DFT results

crystal  system  functional  remark  principal ¹¹⁹Sn hyperfine coupling constant of smallest magnitude [MHz]  intermediate-magnitude principal component of the tin-119 hyperfine interaction [MHz]  tin-119 hyperfine tensor eigenvalue with the largest absolute value [MHz]
gallium nitride (GaN)  Mn-on-Ga substitution adjacent to a Sn-on-Ga substitution, charge 0, spin 5/2, about C1 symmetry, nucleus: Sn with 4 N at 2.00 to 2.05 Å, part of the defect, 3.24 Å from the atom with the most spin  HSE  the isotropic part lacks core polarization  -24.2  -25.8  -28.1